Calculated properties

r²SCAN + spin-orbit coupling gives monoclinic MnPbNaCl6 [C2] an orbital moment per Mn atom for M ∥ [1 0 −0.94] of -0.006 μ_B and an orbital magnetic moment of manganese with spins along the b axis of 0.004 μ_B.
r²SCAN + spin-orbit coupling predicts that hexagonal FeZr3Sc3Sb2 [P-62m] has a Fe orbital moment for magnetization along the c axis of 0.058 μ_B and an orbital magnetic moment of iron with spins along the a axis of 0.041 μ_B.
r²SCAN + spin-orbit coupling gives hexagonal FeAs [P63/mmc] an As orbital moment for magnetization along the c axis of 0.002 μ_B and a μ_orb of As (spins ∥ [120]) of 0.002 μ_B.
r²SCAN + spin-orbit coupling gives Fr2MnCl5 [I4mm] a Mn orbital moment for magnetization along the c axis of -0.007 μ_B and an orbital magnetic moment of manganese with spins along the a axis of 0.007 μ_B.